antiperovskite Li3OBr (space group Pm-3m), holes by r2SCAN + spin-orbit coupling -> Seebeck coefficient at 300 K (doping 1e+18 per cm³) 686 μV/K, Seebeck coefficient at 300 K (doping 1e+19 per cm³) 488 μV/K, Seebeck coefficient at 300 K (doping 1e+20 per cm³) 297 μV/K, Seebeck coefficient at 300 K (doping 1e+21 per cm³) 134 μV/K
KAuF4 (space group I4/mcm), holes by r2SCAN + spin-orbit coupling (remark: The holes are so heavy that they may hop rather than move in bands, which the calculation assumes) -> Seebeck coefficient at 300 K (doping 1e+18 per cm³) 813 μV/K, Seebeck coefficient at 300 K (doping 1e+19 per cm³) 614 μV/K, Seebeck coefficient at 300 K (doping 1e+20 per cm³) 416 μV/K, Seebeck coefficient at 300 K (doping 1e+21 per cm³) 220 μV/K
La2SiO5 (space group C2/c), holes by r2SCAN + spin-orbit coupling (remark: The holes are so heavy that they may hop rather than move in bands, which the calculation assumes) -> Seebeck coefficient at 300 K (doping 1e+18 per cm³) 703 μV/K, Seebeck coefficient at 300 K (doping 1e+19 per cm³) 505 μV/K, Seebeck coefficient at 300 K (doping 1e+20 per cm³) 309 μV/K, Seebeck coefficient at 300 K (doping 1e+21 per cm³) 128 μV/K
BiTeSe (space group C2/m), electrons as charge carriers by HSE06 + spin-orbit coupling -> Seebeck coefficient at 300 K (doping 1e+18 per cm³) -395 μV/K, Seebeck coefficient at 300 K (doping 1e+19 per cm³) -212 μV/K, Seebeck coefficient at 300 K (doping 1e+20 per cm³) -74 μV/K, Seebeck coefficient at 300 K (doping 1e+21 per cm³) -53 μV/K
CaAu2F12 (space group P-4m2), electrons as charge carriers by HSE06 + spin-orbit coupling -> Seebeck coefficient at 300 K (doping 1e+18 per cm³) -574 μV/K, Seebeck coefficient at 300 K (doping 1e+19 per cm³) -377 μV/K, Seebeck coefficient at 300 K (doping 1e+20 per cm³) -199 μV/K, Seebeck coefficient at 300 K (doping 1e+21 per cm³) -82 μV/K
La2Zr2O7 (space group Cmc21), electrons as charge carriers by r2SCAN + spin-orbit coupling -> Seebeck coefficient at 300 K (doping 1e+18 per cm³) -582 μV/K, Seebeck coefficient at 300 K (doping 1e+19 per cm³) -385 μV/K, Seebeck coefficient at 300 K (doping 1e+20 per cm³) -195 μV/K, Seebeck coefficient at 300 K (doping 1e+21 per cm³) -33 μV/K
SrMg2As2 (space group P-3m1), electrons by r2SCAN + spin-orbit coupling -> Seebeck coefficient at 300 K (doping 1e+18 per cm³) -536 μV/K, Seebeck coefficient at 300 K (doping 1e+19 per cm³) -339 μV/K, Seebeck coefficient at 300 K (doping 1e+20 per cm³) -155 μV/K, Seebeck coefficient at 300 K (doping 1e+21 per cm³) -38 μV/K
Sr2InNbO6 (space group P21/c), hole transport by r2SCAN + spin-orbit coupling -> Seebeck coefficient at 300 K (doping 1e+18 per cm³) 740 μV/K, Seebeck coefficient at 300 K (doping 1e+19 per cm³) 542 μV/K, Seebeck coefficient at 300 K (doping 1e+20 per cm³) 345 μV/K, Seebeck coefficient at 300 K (doping 1e+21 per cm³) 158 μV/K
K2PdCl4 (space group P4/mmm), hole transport by r2SCAN + spin-orbit coupling -> Seebeck coefficient at 300 K (doping 1e+18 per cm³) 720 μV/K, Seebeck coefficient at 300 K (doping 1e+19 per cm³) 521 μV/K, Seebeck coefficient at 300 K (doping 1e+20 per cm³) 324 μV/K, Seebeck coefficient at 300 K (doping 1e+21 per cm³) 132 μV/K
Sr2AuSb (space group Fm-3m), hole transport by r2SCAN + spin-orbit coupling (remark: The undoped crystal's own electrons and holes change the coefficient by 10 μV/K or more up to 10¹⁸ per cm³ at 600 K and up to 10¹⁹ at 900 K, and the second set's often at heavier doping and lower temperature too. Those values hang on the gap, and on giving electrons and holes the same relaxation time. r2SCAN usually makes a gap too narrow. HSE06 gives these bands a gap of 0.70 eV) -> Seebeck coefficient at 300 K (doping 1e+18 per cm³) 466 μV/K, Seebeck coefficient at 300 K (doping 1e+19 per cm³) 271 μV/K, Seebeck coefficient at 300 K (doping 1e+20 per cm³) 110 μV/K, Seebeck coefficient at 300 K (doping 1e+21 per cm³) 51 μV/K
cubic SrF2 (space group Fm-3m), holes by HSE06 + spin-orbit coupling -> Seebeck coefficient at 300 K (doping 1e+18 per cm³) 850 μV/K, Seebeck coefficient at 300 K (doping 1e+19 per cm³) 652 μV/K, Seebeck coefficient at 300 K (doping 1e+20 per cm³) 455 μV/K, Seebeck coefficient at 300 K (doping 1e+21 per cm³) 267 μV/K
ordered Mg0.25Zn0.75O (space group Cm), electrons as charge carriers by r2SCAN + spin-orbit coupling -> Seebeck coefficient at 300 K (doping 1e+18 per cm³) -316 μV/K, Seebeck coefficient at 300 K (doping 1e+19 per cm³) -138 μV/K, Seebeck coefficient at 300 K (doping 1e+20 per cm³) -38 μV/K
Ba(AsF6)2 (space group P1), hole transport by HSE06 + spin-orbit coupling (remark: The holes are so heavy that they may hop rather than move in bands, which the calculation assumes) -> Seebeck coefficient at 300 K (doping 1e+18 per cm³) 822 μV/K, Seebeck coefficient at 300 K (doping 1e+19 per cm³) 624 μV/K, Seebeck coefficient at 300 K (doping 1e+20 per cm³) 425 μV/K, Seebeck coefficient at 300 K (doping 1e+21 per cm³) 223 μV/K
Ag3HfF7 (space group Cm), holes by r2SCAN + spin-orbit coupling (remark: The holes are so heavy that they may hop rather than move in bands, which the calculation assumes) -> Seebeck coefficient at 300 K (doping 1e+18 per cm³) 803 μV/K, Seebeck coefficient at 300 K (doping 1e+19 per cm³) 605 μV/K, Seebeck coefficient at 300 K (doping 1e+20 per cm³) 406 μV/K, Seebeck coefficient at 300 K (doping 1e+21 per cm³) 208 μV/K
tetragonal BiOBr (space group P4/nmm), hole transport by HSE06 + spin-orbit coupling -> Seebeck coefficient at 300 K (doping 1e+18 per cm³) 653 μV/K, Seebeck coefficient at 300 K (doping 1e+19 per cm³) 455 μV/K, Seebeck coefficient at 300 K (doping 1e+20 per cm³) 264 μV/K, Seebeck coefficient at 300 K (doping 1e+21 per cm³) 118 μV/K
CsPO3 (space group Pnma), electrons as charge carriers by HSE06 + spin-orbit coupling -> Seebeck coefficient at 300 K (doping 1e+18 per cm³) -398 μV/K, Seebeck coefficient at 300 K (doping 1e+19 per cm³) -208 μV/K, Seebeck coefficient at 300 K (doping 1e+20 per cm³) -66 μV/K
wurtzite AlSb, electrons as charge carriers by HSE06 + spin-orbit coupling -> Seebeck coefficient at 300 K (doping 1e+18 per cm³) -592 μV/K, Seebeck coefficient at 300 K (doping 1e+19 per cm³) -396 μV/K, Seebeck coefficient at 300 K (doping 1e+20 per cm³) -212 μV/K, Seebeck coefficient at 300 K (doping 1e+21 per cm³) -61 μV/K
AgIn5Se8 (space group P-42m), holes by HSE06 + spin-orbit coupling -> Seebeck coefficient at 300 K (doping 1e+18 per cm³) 695 μV/K, Seebeck coefficient at 300 K (doping 1e+19 per cm³) 497 μV/K, Seebeck coefficient at 300 K (doping 1e+20 per cm³) 299 μV/K, Seebeck coefficient at 300 K (doping 1e+21 per cm³) 102 μV/K
Ba2GeS4 (space group Pnma), hole transport by HSE06 + spin-orbit coupling -> Seebeck coefficient at 300 K (doping 1e+18 per cm³) 544 μV/K, Seebeck coefficient at 300 K (doping 1e+19 per cm³) 349 μV/K, Seebeck coefficient at 300 K (doping 1e+20 per cm³) 175 μV/K, Seebeck coefficient at 300 K (doping 1e+21 per cm³) 69 μV/K
La2ScSbO7 (space group Imma), hole transport by r2SCAN + spin-orbit coupling -> Seebeck coefficient at 300 K (doping 1e+18 per cm³) 565 μV/K, Seebeck coefficient at 300 K (doping 1e+19 per cm³) 368 μV/K, Seebeck coefficient at 300 K (doping 1e+20 per cm³) 184 μV/K, Seebeck coefficient at 300 K (doping 1e+21 per cm³) 61 μV/K
Ag2HgSnTeS3 (space group Cm), hole transport by r2SCAN + spin-orbit coupling (remark: The undoped crystal's own electrons and holes change the coefficient by 10 μV/K or more up to 10¹⁹ per cm³ at 300 K, up to 10²⁰ at 600 K and up to 10²⁰ at 900 K, and the second set's often at heavier doping and lower temperature too. Those values, of which some even have their sign reversed, hang on the gap, and on giving electrons and holes the same relaxation time. r2SCAN usually makes a gap too narrow. HSE06 gives these bands a gap of 0.66 eV) -> Seebeck coefficient at 300 K (doping 1e+18 per cm³) 99 μV/K, Seebeck coefficient at 300 K (doping 1e+19 per cm³) 376 μV/K, Seebeck coefficient at 300 K (doping 1e+20 per cm³) 202 μV/K, Seebeck coefficient at 300 K (doping 1e+21 per cm³) 55 μV/K
HfS2 (space group P63/mmc), electrons as charge carriers by r2SCAN + spin-orbit coupling -> Seebeck coefficient at 300 K (doping 1e+18 per cm³) -548 μV/K, Seebeck coefficient at 300 K (doping 1e+19 per cm³) -352 μV/K, Seebeck coefficient at 300 K (doping 1e+20 per cm³) -168 μV/K, Seebeck coefficient at 300 K (doping 1e+21 per cm³) -49 μV/K
ordered Hg0.5Cd0.5S (space group P-4m2), electrons as charge carriers by HSE06 + spin-orbit coupling -> Seebeck coefficient at 300 K (doping 1e+18 per cm³) -225 μV/K, Seebeck coefficient at 300 K (doping 1e+19 per cm³) -78 μV/K, Seebeck coefficient at 300 K (doping 1e+20 per cm³) -22 μV/K
TmP5 (space group P21/m), electrons as charge carriers by HSE06 hybrid DFT -> Seebeck coefficient at 300 K (doping 1e+18 per cm³) -430 μV/K, Seebeck coefficient at 300 K (doping 1e+19 per cm³) -235 μV/K, Seebeck coefficient at 300 K (doping 1e+20 per cm³) -73 μV/K